Crystal  Symmetry  System  Theory  Remark  Result
lanthanum oxyselenide  P-3m1  -  PET-OMat-S (machine-learned potential)  -  mean lattice thermal conductivity at 300 K 7.390 W/(m K); lattice thermal conductivity across the c axis at 300 K 7.960 W/(m K); lattice thermal conductivity along the c axis at 300 K 6.249 W/(m K); mean lattice thermal conductivity at 300 K with a single isotope of each element 7.502 W/(m K)
ZnAlSbTe  R3m  +2% uniaxial strain along [1-100]  PBEsol  without LO-TO splitting  top optical phonon 315 cm⁻¹